DFT results

| compound | case | method | remark | core-level O 1s binding-energy shift (relative to O bonded to C in gaseous MeCHO) [eV] | initial-state part of the O 1s shift (relative to O bonded to C in gaseous MeCHO) [eV] | final-state (screening) part of the O 1s shift (relative to O bonded to C in gaseous MeCHO) [eV] |
|---|---|---|---|---|---|---|
| amorphous Al2O3 with 7.2 OH per nm² | O atom (in C2H4O; bonded to C, and to 2 Al of the surface) of reacted MeCHO (bonded to the surface, from which H2O came loose), coverage 0.90 per nm² | r2SCAN ΔSCF on r2SCAN+rVV10 geometries | not checked against measurements; one small patch, and a learned potential made the glass; the surface is metastable, as it has a lower form; other products may be lower | -1.50 | 0.34 | -1.84 |